## monoclinic O₂Zr (P2₁/c), Ge_Zr, μ_tot(q = 0) = 0 μB, μ_tot(q = -1) = 1 μB
DFT-HSE06 results
remark: one charge is never the lowest (negative U); from an extrapolated curve; such barriers missed their lab check, and real ones can be far lower
ΔEb for electron capture, q = 0 (classical, from potential energy curves along the configuration coordinate): 0.04 eV
Marcus electron-capture barrier, q = 0: 0.04 eV